Calculated properties

Compound & Space group & Functional & Result \\
\hline
cubic Ta3MoMn4 & Im-3m & PBEsol with the coupling to phonons & electronic specific heat coefficient γ 11.28 mJ/(mol K²) \\
orthorhombic CuPO3 & Pma2 & DFT-r2SCAN & calculated minimum direct energy gap 2.54 eV \\
trigonal InGaS & P-3m1 & r2SCAN+rVV10 & theoretical density 5.48 g/cm^3; E_hull (compound itself excluded from the hull) 149 meV atom⁻¹; cohesive energy Ec 3.29 eV per atom; electronic density of states at the Fermi level N(EF) 0.32 per eV per atom \\
orthorhombic Zr9C & Cmmm & DFT-r2SCAN & theoretical density 6.44 g/cm^3; E_hull (compound itself excluded from the hull) 46 meV atom⁻¹; cohesive energy Ec 6.06 eV per atom; electronic density of states at the Fermi level N(EF) 0.63 per eV per atom \\
tetragonal Cr4Pd & I4/m & r2SCAN+rVV10 & cell volume per atom 13.8 Å³/atom \\
RbLi3TiS4 & P-43m & a learned potential, harmonic, on a structure that the potential relaxed and DFT didn't & lowest Γ-point optical phonon frequency from a machine-learned potential (negative if imaginary) 94 cm-1; ML-potential frequency of the top Gamma-point phonon excluding the LO shift 493 cm-1; lowest phonon frequency at cell-doubling wavevectors from a machine-learning potential (negative if imaginary) -9 cm-1; MLIP maximum phonon frequency 514 cm-1 \\
orthorhombic GaTa3N6 & Cmc2_1 & the learned potential PET-MAD, at its own relaxed structure and not DFT's & V0 (MLIP-relaxed structure) 10.59 Å³/atom; MLIP formation energy (MLIP-relaxed structures) -1.006 eV per atom; MLIP energy above competing phases (MLIP-relaxed structures) 139 meV atom⁻¹ \\
hexagonal La3TiP5 & P6_3/mcm & PBEsol+DMFT at 600 K with a fixed double counting & proportion of states on the magnetic ions at the poorer edge of the DMFT band gap, defined as 0 if the gap is absent or set by a broad band 0.00 % \\
Ti2CrGe & F-43m & DFT-r2SCAN & shear modulus μ 63.1 GPa; elastic modulus 161 GPa \\
hexagonal VZn2 & P6/mmm & r2SCAN+D4 & magnetic moment 0.00 Bohr magnetons per atom \\
tetragonal Mn4Ni5Cu6Al & P4/mmm & DFT-r2SCAN & theoretical density 8.07 g/cm^3; cohesive energy Ec 4.08 eV per atom; electronic density of states at the Fermi level N(EF) 0.372 per eV per atom \\
tetragonal GeTeS & P-4 & r2SCAN+rVV10 & magnetic moment 0.00 Bohr magnetons per atom \\